Crystal; Symmetry; Theory; Remark; Energy of mixing from SrLi2GeS2Se2 and SrAu2GeS2Se2 in the C2 structure [meV/atom]
SrLiAuGeS2Se2; P1, triclinic; AM05; doubtful: the cell and its end members may not have kept one structure; 18.78